First-principles data

Substitutional fluorine on the oxygen site paired with the hydrogen interstitial in baddeleyite-type HfO$_2$ (charge +1, spin 1/2, on the O site with 3 Hf at a mean 2.08 Å, about C1 symmetry, nucleus: Hf with 7 O at 2.05 to 2.27 Å, 5.66 Å from the atom with the most spin) was studied in HSE06 (remark: hardly checked against measurements for such a metal; this charge is never the stable one; the orbital term is left out, and may be large; the isotropic part lacks core polarization), where its principal ¹⁷⁷Hf hyperfine value (smallest in size) equals 15.4 MHz, its principal ¹⁷⁷Hf hyperfine value (middle in size) equals 16.4 MHz and its principal ¹⁷⁷Hf hyperfine value (largest in size) equals 16.8 MHz.